| Compound | Symmetry | Functional | Calculated band gap [eV] |
|---|---|---|---|
| C4Nb3Ti | Pm-3m, No. 221 | WC | 0.00 |